Simulation summary

formula	system	theory	remark	result
an α-In2Se3-type monolayer of Ga2SeTe2 (Se-Ga-Te-Ga-Te from the bottom)	the polar form is the one with its fourfold metal below, uniform polarization reversal at fixed lattice	PBEsol	not checked against measurements; rough, as the gap is nearly or fully closed; the gap closes away from the polar form, so it's sensitive to the k-mesh	Eb (polar → reversed) 63.10 meV per 5-atom cell; Eb (reversed → polar) 9.15 meV per 5-atom cell
initially adsorbate-free hexagonal La₂O₃(0001) bearing 7.5 adsorbed HCl per nm²	reaction HCl(g) → HCl(surface, split or whole), A = 1.20 nm² per surface cell	HSE06//r²SCAN+rVV10	not checked against measurements; a rebuilt layer, which a real surface needn't reach	integral reaction energy at this coverage, averaged from zero coverage -2.11 eV; mean ΔE_rxn from 5.8 nm⁻² up to this coverage -2.52 eV
fluorinated monoclinic HfO2(001), with 7.6 bridging F per nm²	surface Hf atom (bonded to 5 O and 2 F, and to F of the adsorbate; 1.5 Å below the adsorbate-free surface's top heavy atom) beside intact adsorbed MoF6, coverage 0.95 per nm²	HSE06 ΔSCF on r²SCAN+rVV10 geometries	its lab check passed, but had no case like this; one of several forms of this termination; the surface is metastable, as it has a lower form; partly dissociated, with a bond stretched by over 18%; its calibration, in a metal, may not carry over; at best metastable, as a reacted form is lower; less sure for a transition metal in a compound	binding energy Eb of the hafnium 4f7/2 level with respect to the vacuum level of the surface without adsorbates (calibrated to one measured line) 23.33 eV
amorphous In-Zn mixed oxide with a molar In-to-Zn ratio of 2:1	Zn atom (bonded to 4 O; to 5 O without the defect; 2.46 Å from the defect) at interstitial H (charge -1; as H on metal; nearest metals In at 1.8 Å, Zn at 2.2 Å, Zn at 2.5 Å, In at 2.7 Å and In at 3.0 Å)	LAK on r²SCAN geometries	such values missed their lab check; a learned potential made the glass; usually not the lowest form at this charge; includes a lasting rearrangement of the glass	⁶⁷Zn quadrupole coupling constant (C_Q) 24.2 MHz
Mo on the Ru site at the coincidence interface between RuAl(110) and Si-terminated 3C-SiC(111)	Γ = 1/1.64 atoms/nm², 13:20 interface supercell, twisted by 16.1°, SiC lattice strained 0.8% and -1.3%	r2SCAN	this method missed its lab check; an idealized interface, with no sites tried inside the SiC; the host has moments that may be an artifact; includes a transfer of charge that parted faces wouldn't have	solute-induced change in the work of separation per solute atom in the Rice-Wang model, solute on the SiC side after fracture (negative = embrittling) 1.13 eV; change in Griffith work of interfacial separation due to the solute, per unit area, solute on the SiC free surface after cleavage 0.11 J m⁻²
c-SrTiO₃:La (Pm-3m) with La_Sr on 12.5% of Sr sites, 2.1×10²¹ cm⁻³	non-SOC calculation, ordered array of neutral impurities, host at its undoped r2SCAN lattice constants	TASK on r²SCAN geometries	not checked against measurements; forms that distort the whole host were lower	relative band velocity at EF (doped/undoped, with the dopant-array band-folding correction) 0.96; unfolded spectral weight at the Fermi level 99 %; La band character at EF 0.9 %; site-projected band weight at the Fermi surface (replaced atom, before doping) 0.1 %
Ge–Si bond cleavage in GeH₂(SiH₃)-SiH₃ (a cluster model of SiGe) by OH⁻ in aqueous solution	4 additional explicit water molecules, 1 M etchant, direct pathway without adduct formation	ωB97M-V/SMD//B3LYP-D4	this method missed its lab check	relative Gibbs energy of the pre-reactive complex (25 °C, separated reactants as zero) 28.9 kJ mol⁻¹; free energy at 25 °C of the bond-cleaved intermediate with a new group on the centre, relative to the isolated reactants 104.9 kJ mol⁻¹; Gibbs energy ΔG of transition state 2 (transfer of hydrogen) relative to the infinitely separated reactants at 25 °C 120.0 kJ mol⁻¹; ΔG(separated reactants → product complex) at 25 °C 23.6 kJ mol⁻¹
amorphous Ga-Zn mixed oxide with a molar Ga-to-Zn ratio of 2:1	O atom (bonded to 3 Ga; 2.60 Å from the defect) at an O vacancy holding one H (charge +1; as H on metal; the missing O was bonded to 2 Ga and 1 Zn; nearest metals Ga at 1.7 Å, Zn at 1.8 Å, Ga at 3.0 Å, Zn at 3.3 Å and Ga at 3.5 Å)	r2SCAN	not checked against measurements; a learned potential made the glass; without the cell's charged background, about 0.2 eV higher per unit of positive charge; with the core hole its sign may differ	initial-state O 1s core-level binding energy shift relative to the O average in the defect-free film -0.20 eV; defect-induced initial-state shift in the O 1s binding energy of the same atom -0.11 eV